Simulation summary

At the r²SCAN+rVV10 level, Si(nPr)(OMe)3 adsorbed on hydroxylated monoclinic HfO2(-111), with 2.3 terminal OH and 2.3 bridging OH per nm² (molecularly adsorbed at 0.76 per nm²) shows a net Bader charge on the adsorbate of 0.13 e and a vacuum level shift on adsorption of -0.54 eV.
At the rev-vdW-DF2 level, cyclo[C(CHCH)CHCHCHCH]* on Rh(211) shows a net Bader charge on the adsorbate of -0.38 e, a work function change on adsorption (one adsorbate per 1.07 nm²) of -0.72 eV and a highest harmonic wavenumber of the adsorbate of 3112 cm-1.
At the r²SCAN+rVV10 level, RuCp2 adsorbed on Ru(0001), with a full layer of H in fcc hollows (molecularly adsorbed at 0.99 per nm²) shows a net Bader charge on the adsorbate of 0.06 e and a work function change on adsorption of -0.55 eV.
According to r²SCAN+rVV10, Hf(NEt2)4 adsorbed on β-Si3N4(0001) with 6.0 NH2 and 6.0 NH per nm² (coverage 0.67 per nm², intact) has a net Bader charge on the adsorbate of 0.00 e and a vacuum level shift on adsorption of 0.03 eV.